Calculations on Cs4TaNb3N8 [P-4] with DFT-r2SCAN yield a lattice parameter a of 6.210 angstrom, a unit-cell parameter c of 8.826 angstrom, a density of 5.384 g/cm³ and a mean nearest-neighbour distance of 2.290 angstrom.